Calculated properties

DFT (LDA) gives GaInP₂ (space group P3m1, trigonal) a formation energy of -0.28 eV/atom.

PET-MAD-S 1.6 (machine-learned potential) gives ZrTiNb2N4 (space group I-4m2) a formation energy of -1.53 eV/atom.